First-principles data

ωB97X-D3(BJ) predicts that the reactant complex of the gas-phase reaction Hf(CH3O)(MeCp)2(CH3) + C6H5OH → Hf(OC6H5)(CH3O)(MeCp)(CH3) + MeCpH (singlet; second reactant: a molecular model of a phenolic hydroxyl; surface modeled: an oxidised carbon mask, or a resist; MeCpH: 1-methylcyclopentadiene) has a Hf-C bond length (bond that breaks during the reaction) of 2.49 Å, a Mayer bond index of the Hf-C bond that the reaction cleaves of 1.69, a H-O bond length (bond that breaks during the reaction) of 0.98 Å, a Mayer bond index of the H-O bond that the reaction cleaves of 0.88, a hafnium–oxygen distance for the bond that the reaction forms of 3.90 Å and a MBO of the Hf–O bond that forms in the reaction of 0.05. ωB97X-D3(BJ) gives the transition state of the gas-phase reaction Hf(CH3O)(MeCp)2(CH3) + cyclo[NHSiH2NHSiH2] → Hf(NHSiH2NHSiH2CH3)(CH3O)(MeCp)2 (singlet path; second reactant: a molecular model of a silazane ring of two Si; surface modeled: silicon nitride) a bond-breaking Hf···C distance of 2.46 Å, a Hf-C Mayer bond order (breaking bond) of 0.60, a bond-breaking Si···N distance of 1.82 Å, a Si-N Mayer bond order (breaking bond) of 0.80, a bond-forming Hf···N distance of 2.40 Å and a Mayer bond order (MBO) of the Hf–N bond being formed of 0.37. ωB97X-D3(BJ) predicts that the reactant complex of the gas-phase reaction HfCp2Cl2 + SiF(OH)(OSiH3)2 → Hf(OSiF(OSiH3)2)CpCl2 + CpH (singlet; second reactant: a molecular model of a silanol beside a fluoride; surface modeled: silica) has a Hf-C bond length (bond that breaks during the reaction) of 2.48 Å, a Mayer bond index of the Hf-C bond that the reaction cleaves of 1.88, a H-O bond length (bond that breaks during the reaction) of 0.97 Å, a Mayer bond index of the H-O bond that the reaction cleaves of 0.89, a hafnium–oxygen distance for the bond that the reaction forms of 4.39 Å and a MBO of the Hf–O bond that forms in the reaction of 0.00. ωB97X-D3(BJ) predicts that gaseous HfMe2⁺ (doublet, cation of: dimethylhafnium) has a Hf–C interatomic distance (central atom to ligand) of 2.123 Å and a carbon–hafnium–carbon angle of 103 °. ωB97X-D3(BJ) gives the reactant complex of the gas-phase reaction Hf(CH3)2Cp2 + HOSiH2OSiH2OH → Hf(OSiH2OSiH2OH)(CH3)2Cp + CpH (singlet; second reactant: a molecular model of a pair of neighbouring silanols; surface modeled: silica) a Hf-C bond length (bond that breaks during the reaction) of 2.49 Å, a Mayer bond index of the Hf-C bond that the reaction cleaves of 1.72, a H-O bond length (bond that breaks during the reaction) of 0.96 Å, a Mayer bond index of the H-O bond that the reaction cleaves of 0.93, a hafnium–oxygen distance for the bond that the reaction forms of 4.52 Å and a MBO of the Hf–O bond that forms in the reaction of 0.00. ωB97X-D3(BJ) predicts that the transition state of the gas-phase reaction HfCpCl3 + SiH(NH2)3 → HfHCl3 + Si(NH2)3(cyclo[CHCHCHCHCH]) (singlet path; second reactant: a molecular model of a hydride on nitride; surface modeled: silicon nitride) (remark: another of the model's groups binds in the highest saddle, which may lie too low) has a bond-breaking Hf···C distance of 2.55 Å, a Hf-C Mayer bond order (breaking bond) of 0.50, a bond-breaking Si···H distance of 1.62 Å, a Si-H Mayer bond order (breaking bond) of 0.55, a bond-forming Hf···H distance of 2.05 Å and a Mayer bond order (MBO) of the Hf–H bond being formed of 0.40. ωB97X-D3(BJ) gives the reactant complex of the gas-phase reaction HfCpCl3 + Si(OH)(CH3)(OSiH3)2 → Hf(OSi(CH3)(OSiH3)2)Cl3 + CpH (singlet; second reactant: a molecular model of a silanol beside a methyl; surface modeled: a low-k organosilicate) a Hf-C bond length (bond that breaks during the reaction) of 2.46 Å, a Mayer bond index of the Hf-C bond that the reaction cleaves of 1.92, a H-O bond length (bond that breaks during the reaction) of 0.97 Å, a Mayer bond index of the H-O bond that the reaction cleaves of 0.86, a hafnium–oxygen distance for the bond that the reaction forms of 2.29 Å and a MBO of the Hf–O bond that forms in the reaction of 0.39. ωB97X-D3(BJ) predicts that the gas-phase reaction HfCpCl3 + Si(CH3)(OSiH3)3 → Hf(CH3)CpCl2 + SiCl(OSiH3)3 (second reactant: a molecular model of a methyl; surface modeled: a low-k organosilicate) has a length of the newly formed Hf–C bond in the first product of 2.20 Å, a Mayer bond order of the new Hf-C bond in the first product of 1.08, a Hirshfeld stockholder charge on the first product's hafnium atom of 0.59 e, a distance between the newly bonded Si and Cl atoms in the second product of 2.06 Å, a Mayer bond order of the new Si-Cl bond in the second product of 1.12 and a Hirshfeld charge of the reaction-site Si atom in the second product of 0.57 e.